First-principles data

crystalline Si3Ge (P-4m2) with 3.8×10²⁰ cm⁻³ of Sn impurities at 1.04% Si-site occupancy (chemically ordered alloy, neutral supercell dopants, site coordinated by 2 Si + 2 Ge, host r2SCAN lattice constants, mm2 site symmetry, SOC neglected) was studied in TASK on r²SCAN geometries (remark: the same calculation in HSE06 missed its lab check; another form is close in energy, and other methods may prefer it), where its theoretical change in the band gap on doping (between the host-like band edges) equals -0.020 eV.